## gas-phase abstraction pathway from AlH(CH3)2 + CH3 to Al(CH3)2 + CH4
r²SCAN-D4//ωB97X-D3(BJ) results
ΔH of reaction at 298 K: -79.0 kJ mol⁻¹

## B4 ZnO, As-on-Zn substitution, net charge +3 e
DFT (PBEsol) results
As self-force constant along the softest principal axis: 38.4 eV/Å²
intermediate principal value of the onsite force-constant tensor Φii of the arsenic atom: 40.5 eV/Å²
on-site IFC of As (stiffest axis): 40.5 eV/Å²

## m-ZrO2, C interstitial, charge +3, spin 1/2, about C1 symmetry, nucleus: O with 4 Zr at 2.10 to 2.32 Å, 2.48 Å from the atom with the most spin
hybrid DFT (HSE06) results
remark: this charge is never the stable one
isotropic hyperfine parameter a for ¹⁷O: -19.0 MHz
axial component of the ¹⁷O hyperfine tensor, (A∥ − A_iso)/2: -5.79 MHz
CQ(¹⁷O): -1.26 MHz
asymmetry parameter η: 0.78
Voronoi spin population of the atom: 0.039 electrons
spin-up minus spin-down s occupation in the atom's PAW sphere: 0.002 electrons

## o-phase Hf0.5Zr0.5O2 MIM stack (TiN(111) electrodes, O excess of 5.6 atoms nm⁻²), C on O's site (1.4 Å outside the electrode's outer plane that the polarization points away from; nearest its centre are C at 0.0 Å, Ti at 2.1 Å and Ti at 2.1 Å) in a stack
PBEsol on r²SCAN geometries results
remark: atoms' shifts narrowly missed their lab check; one small model of the interface; the oxide has a head-to-head domain wall
defect-induced chemical shift of the titanium 2p binding energy (initial state, one atom, lower-valued of 2 environments at 2.1 Å from the defect centre): -0.25 eV
initial-state Ti 2p core-level shift (CLS) in binding energy due to the defect for a single atom at 2.1 Å from its centre (higher in value of 2 inequivalent sites there): -0.11 eV
defect-induced Zr 3d core-level binding-energy shift without final-state effects, for an individual atom 2.2 Å from the defect centre: -0.79 eV
defect-induced Ti 2p core-level binding-energy shift without final-state effects, for an individual atom 2.2 Å from the defect centre: -0.09 eV
defect-induced Zr 3d core-level binding-energy shift without final-state effects, for an individual atom 2.8 Å from the defect centre: -0.02 eV
defect-induced O 1s core-level binding-energy shift without final-state effects, for an individual atom 2.9 Å from the defect centre: -0.16 eV

## amorphous ternary oxide containing indium and gallium in a mole ratio of 1 to 5, O atom (bonded to 3 Ga; 2.99 Å from the defect) at an O vacancy holding one H (charge -1; as H on metal; the missing O was bonded to 1 In and 2 Ga; nearest metals Ga at 1.9 Å, In at 2.0 Å, Ga at 2.4 Å, Ga at 3.4 Å and Ga at 3.6 Å)
DFT (r2SCAN) results
remark: such values missed their lab check; a learned potential made the glass; metals trap two of the electrons, and in HSE06 such forms are almost never as stable as charge +1
¹⁷O C_Q: 4.94 MHz
electric field gradient asymmetry parameter: 0.34

## gas-phase dissociation ZrCl3(OMe)⁺ → ZrCl3⁺ + OCH3
ωB97M-V//ωB97X-D3(BJ) results
remark: not checked against measurements
0 K dissociation energy: 2.28 eV

## the gas-phase reaction vtms → Si(CH2)(CH3)(CHCH2) + CH4, vtms: vinyltrimethylsilane, SiC5H12
PBE0-D3(BJ) results
remark: the same calculation in ωB97M-V missed its lab check on main-group barriers
activation enthalpy ΔH‡ at 298 K, one step: 355.6 kJ mol⁻¹
activation entropy of an individual reaction step at 298 K and 1 bar: 6 J/(mol K)

## Cu in Fm-3m, substitutional In on the Cu site at the maximum of the generalized stacking fault energy (GSFE) curve for 1/6[11-2] slip on the (111) plane
RPBE on r²SCAN geometries results
remark: not checked against measurements
ΔE_seg (site adjacent to the fault plane, nearest position, negative = segregation favored): -0.102 eV